Simulation summary

compound	case	functional	remark	nuclear quadrupole coupling constant C_Q of ¹⁷O [MHz]
melt-quenched amorphous InGaZnO4 (quench rate 270 K/ps)	O atom (bonded to 2 In and 1 Zn; 3.90 Å from the defect) at interstitial H (charge -1; as a hydroxyl; nearest metals Zn at 2.6 Å, In at 2.6 Å, In at 2.7 Å, Ga at 3.0 Å and In at 3.4 Å)	LAK on r²SCAN geometries	such values missed their lab check; a learned potential made the glass; metals trap two of the electrons, and in HSE06 such forms are almost never as stable as charge +1	4.51